{"compound": "tetragonal RhNi4 (110) surface", "space_group": "No. 87", "system": "7.9 Å film", "method": "LDA", "remark": "doubtful: it includes the strain energy of another functional's geometry", "surface formation energy [J/m^2]": 3.3}
{"compound": "monoclinic SrCa5O6 (010) surface", "space_group": "No. 12", "system": "15.4 Å film", "method": "r2SCAN+D3(BJ)-ATM", "remark": "doubtful: it includes the strain energy of another functional's geometry", "surface formation energy [J/m^2]": 1.9}
{"compound": "tetragonal Zr4ZnSb (101) surface", "space_group": "No. 124", "system": "8.6 Å film", "method": "PBEsol", "surface formation energy [J/m^2]": 1.6}
{"compound": "rhombohedral NaLuPo2 (11-20) surface", "space_group": "No. 166", "system": "8.8 Å film", "method": "r²SCAN", "surface formation energy [J/m^2]": 0.5}